Simulation summary

Q: What does transition-state theory on optB88-vdW//r2SCAN+rVV10 (no better than guessing on published processes) give for the initial uptake of MoOF4 after the inhibitor (dimethylamino)trimethylsilane (100 Pa; a layer with a one-molecule gap in each cell wherever it stays) on adsorbate-free W(110) against non-crystalline Si3N4 with 4.3 NH2 and 4.3 NH per square nanometre (precursor partial pressure 10 Pa) (remark: r2SCAN+rVV10 missed its lab check on sticking probabilities; first steps on ideal surfaces, not a film's selectivity; one patch of a glass that a learned potential made; the slab has a lower form; this approach missed its lab check on selectivity; uptake on W(110) may be too high)?
A: The log10 of the uptake rate on W(110) over that on Si3N4 (250 °C) is 0.0, the log10 of the uptake rate on W(110) over that on Si3N4 (400 °C) is 0.0 and the log10 of the uptake rate on W(110) over that on Si3N4 (550 °C) is 0.0.